Calculated properties

| crystal | system | theory | remark | thermochemical threshold energy at 0 K [eV] |
|---|---|---|---|---|
| gas-phase ion-pair formation e⁻ + InHMe → InH⁺ + CH3⁻ + e⁻ | - | r²SCAN-D4//ωB97X-D3(BJ) | not checked against measurements | 9.12 |
| the gas-phase ion-pair formation e⁻ + TiCl2(OEt) → TiCl(OEt)⁺ + Cl⁻ + e⁻ | - | B2GP-PLYP-D3(BJ)//ωB97X-D3(BJ) | not checked against measurements | 8.24 |
| gas-phase reaction e + H2S2 → HSS + H⁺ + 2e | parent molecule: disulfane | r²SCAN-D4//ωB97X-D3(BJ) | not checked against measurements | 16.54 |
| the gas-phase ion-pair formation e⁻ + ZnMe(CF3) → Zn(CF3)⁻ + CH3⁺ + e⁻ | - | B2GP-PLYP-D3(BJ)//ωB97X-D3(BJ) | not checked against measurements | 11.14 |
| the gas-phase dissociative ionization e⁻ + MoCp(OMe) → MoCp + OCH3⁺ (rearranged) + 2 e⁻ | - | ωB97M-V//ωB97X-D3(BJ) | not checked against measurements | 12.02 |
| gas-phase dissociative ionization e⁻ + AlMe(SiH3) → Al(SiH3)⁺ + CH3 + 2 e⁻ | - | r²SCAN-D4//ωB97X-D3(BJ) | not checked against measurements | 9.45 |
| Cl⁻ + InCl(NSi2H6)⁺ ion-pair channel of gas-phase InCl2(NSi2H6) under electron impact | - | r²SCAN-D4//ωB97X-D3(BJ) | not checked against measurements | 7.64 |
| gas-phase reaction e + TiF2Cl → TiFCl + F⁺ + 2e | - | B2GP-PLYP-D3(BJ)//ωB97X-D3(BJ) | not checked against measurements | 23.59 |
| F⁻ + GeF3(OH2)⁺ ion-pair channel of gas-phase GeF4(OH2) under electron impact | - | PBE0-D3(BJ)//ωB97X-D3(BJ) | not checked against measurements | 9.56 |
| gas-phase dissociative electron attachment e⁻ + MoCp2Cl2 → MoCpCl2⁻ + Cp | - | PBE0-D3(BJ)//ωB97X-D3(BJ) | not checked against measurements | 0.83 |
| gas-phase dissociative ionization e⁻ + CF3CH=CHCF3 → CF3CHCH + CF3⁺ + 2 e⁻ | parent molecule: (E)-1,1,1,4,4,4-hexafluoro-2-butene | PBE0-D3(BJ)//ωB97X-D3(BJ) | - | 13.57 |
| gas-phase dissociative electron attachment e⁻ + ZrCp(NH2) → ZrCp⁻ + NH2 | - | B2GP-PLYP-D3(BJ)//ωB97X-D3(BJ) | not checked against measurements | 3.85 |